DFT results

Calculations on KAlF4 (potassium aluminium tetrafluoride) (#127) with DFT-HSE06 yield a theoretical Eg of 9.66 eV.

With DFT-r2SCAN, we obtain for BaZnGeSe4 (#40) a bulk modulus of 33 GPa.